First-principles data

BLi$_{9}$N$_{4}$ (No. 15) / r²SCAN / magnetic moment: 0.00 μB/atom
O$_{4}$SeTeTh$_{3}$ (No. 107) / r²SCAN / formation energy: -3.42 eV/atom
B$_{18}$Cl$_{24}$Lu$_{8}$O$_{27}$ (No. 143) / r2SCAN+rVV10 / shear modulus: 14 GPa / Young's modulus: 36 GPa
Cl$_{6}$CuFe (No. 13) / r2SCAN+rVV10 / magnetic moment: 0.62 μB/atom
O$_{5}$Pb$_{2}$Rb$_{2}$ (No. 12) / HSE / calculated band gap: 1.79 eV
defect chalcopyrite CdAl2S4 (I-4) / an optimally tuned hybrid (PBE-based, with a spin-orbit correction) / calculated excess of the least direct gap over the band gap, by the optimally tuned hybrid: 0.03 eV
Cs$_{2}$H$_{6}$NaY (No. 225) / HSE / calculated band gap: 3.93 eV
Fe$_{3}$Mn$_{3}$P$_{4}$Sc (No. 187) / r²SCAN (remark: the magnetic order is undecided) / largest atomic moment: 2.81 μB / magnetisation: 1.03 T / size of the spin polarisation at Fermi level: 51 % / lead of parallel spins over the best other order: 2.9 meV per magnetic atom
Al$_{3}$Rh$_{2}$Sm (No. 191) / GGA-PBE / formation energy: -0.85 eV/atom
BMo$_{3}$Ni$_{3}$P$_{2}$ (No. 189) / r²SCAN / magnetic moment: 0.00 μB/atom
Cr$_{2}$NRbS$_{2}$ (No. 123) / r²SCAN / magnetic moment: 0.00 μB/atom
Li2Cu3SiP (Cmcm) / r²SCAN / magnetic moment: 0.00 μB/atom